Calculated properties

ZnNi3CaC (P6/mmm, no. 191)
functional: r²SCAN
ħω_p (intraband, unscreened): 2.55 eV
smallest principal value of unscreened ħω_p: 2.37 eV
lowest plasmon energy: 12.52 eV
−ε′/ε″ (633 nm): 0.04
solar absorptivity of the opaque material: 46 %
T_vis of a 10 nm film: 28 %

In2Rh4LaCa (P-6m2, no. 187)
functional: r²SCAN
avg. Bader vol. (Ca): 13.7 Å^3
avg. Bader vol. (La): 20.7 Å^3
avg. Bader vol. (Rh): 21.9 Å^3
avg. Bader vol. (In): 20.9 Å^3

In2Zn4Sc3 (C2/m, no. 12)
functional: r²SCAN
partial DOS of Sc 3d states at E_F per eV and Sc atom: 1.14
partial DOS of Zn 3d states at E_F per eV and Zn atom: 0.013
partial DOS of In 5s states at E_F per eV and In atom: 0.008
partial DOS of In 5p states at E_F per eV and In atom: 0.28

YIr2GaSi (P4/nmm)
functional: r²SCAN
occupation n_4p per Ga atom: 2.1
centre of gravity of the occupied Ga 4p states with respect to the Fermi energy: -3.98 eV
occupation n_3p per Si atom: 2.8
centre of gravity of the occupied Si 3p states with respect to the Fermi energy: -4.57 eV